| crystal | space group | theory | bulk modulus B_0 [GPa] |
|---|---|---|---|
| monoclinic MgGeSbAsO8 | Cm | PBEsol | 72 |